Computed values

We ran AM05 on FeSi-type RhSn and found that its theoretical E_gap is 0.00 eV. We ran SCAN on monoclinic MoPt (space group P21/m, No. 11) and found that its theoretical E_gap is 0.00 eV. We ran HSE on chalcopyrite cadmium germanium diphosphide and found that its theoretical E_gap is 1.68 eV. In experiments on it, the band gap is 1.72 eV (chalcopyrite, 298 K, direct). When cubic HfRuCoZn (space group F-43m, No. 216) is calculated with HSEsol, the theoretical E_gap is 0.00 eV. We ran BEEF-vdW on monoclinic InAl3P2Sb2 (space group Cm, No. 8) and found that its theoretical E_gap is 1.00 eV. When Ge3SeS5 (space group P3m1) is calculated with DFT-LDA (remark: doubtful: the gap is so narrow that the bands may be crossed or inverted), the theoretical E_gap is 0.03 eV. We ran DFT-LDA on trigonal hafnium tungstate (space group P-3m1, No. 164) and found that its theoretical E_gap is 3.77 eV. When orthorhombic YFBr2 (space group Immm, No. 71) is calculated with M06-SX, the theoretical E_gap is 5.25 eV. When cubic HfIrSn (space group F-43m, No. 216) is calculated with HISS+SOC, the theoretical E_gap is 0.00 eV. When tetragonal TiIr2In (space group P4/mmm, No. 123) is calculated with PBEsol+DMFT, the theoretical E_gap is 0.00 eV. We ran HSE on AgGaTe2 (space group I-42d) (-2.25% uniaxial strain along [110], other dimensions held) and found that its theoretical E_gap is 1.28 eV. Measurements on unstrained AgGaTe2 (chalcopyrite, I-42d) find a band gap of 1.32 eV (298 K, direct). When orthorhombic boron trisulfide (space group Cmc21, No. 36) (-0.5% axial strain in the [100] direction) is calculated with r²SCAN, the theoretical E_gap is 2.42 eV. Measurements on unstrained B2S3 (phase not stated) find a band gap of 3.7 eV.